DFT results

The reaction MoO2(acac)2 → C10H13MoO6* + H* (by C-H scission, on the surface's metal atoms; MoO2(acac)2 = bis(acetylacetonato)dioxomolybdenum) on uncovered cubic TaN(100) in a distorted form (1.54 nm² supercell) was studied in r²SCAN+rVV10 (remark: this method missed its lab check on barriers; crowded by its periodic images; its electronic state is in doubt; other bonds change too; the ideal slab's distortion is peculiar to this cell), where its maximum barrier from a local minimum on the reaction path equals 0.75 eV. Within RPBE//r²SCAN+rVV10, the reaction C8H17S* + H2O → OctSH + OH* at a full inhibitor layer of 1-octanethiol (bound by OctSH → C8H17S* + ½ H2; 6.1 per nm²) on bare W(110) (1.48 nm² cell) (remark: r2SCAN+rVV10 missed its lab check on layers' densities and losses; a higher saddle may lie on the way; other bonds change too) is found to have a maximum barrier from a local minimum on the reaction path of 0.76 eV. Within rev-vdW-DF2//r²SCAN+rVV10, the reaction Ru(cymene)(chd·H)* + H2 → Ru(chd·H)(H2)* + cymene (with the co-reactant's H-H bond parted) on AlN(0001), with NH2 on three in four of the top Al atoms and NH3 on the rest, carrying the product of N-H* + Ru(cymene)(chd) → N-Ru(cymene)(chd·H)* (1.00 nm² cell) (remark: not checked against measurements; a lower path may exist; a structure isn't fully relaxed; crowded by its periodic images; the ligand could probably leave far faster unaided; the polar slab has an unscreened field; the precursor's own reaction is doubtful; the reference surface relaxed to a lower form) is found to have a maximum barrier from a local minimum on the reaction path of 0.15 eV.